When Ni3PdIn8 (Pm-3m, #221) is calculated with DFT-HSE06, the atomic volume is 20.2 Å3/atom. When ZrSn2S5Se (P3m1, #156) is calculated with BEEF-vdW (remark: doubtful: it relaxed to a cell whose proportions differ from the given one's by over 8%), the atomic volume is 25.8 Å3/atom. We ran PET-OMat-S+D3(BJ) (machine-learned potential) on SrMg5As4 (P-3m1) and found that its atomic volume is 22.4 Å3/atom. When SrZnPd2Ga (I-4m2, #119) is calculated with DFT-PBEsol, the atomic volume is 19.6 Å3/atom.